Simulation summary

formula  system  theory  remark  electronic dielectric constant along a  b-axis optical permittivity  high-frequency dielectric constant along c
perovskite SrTiO3 with 1 La for Sr and 1 Al for Ti in 4 formula units  lowest arrangement found, (110) film at +2% biaxial strain, space group P1, pseudocubic axes a ≤ b  PBEsol on r2SCAN+rVV10 geometries  this method missed its lab check; for one orientation of the dopants  5.68  5.73  5.72
rutile TiO2  (110) film at -3% biaxial strain, space group C2/m, the ideal rutile cell's axes a ≤ b  LDA  the same calculation in PBEsol on the r2SCAN+rVV10 structure missed its lab check; functionals give different space groups  6.95  7.06  8.37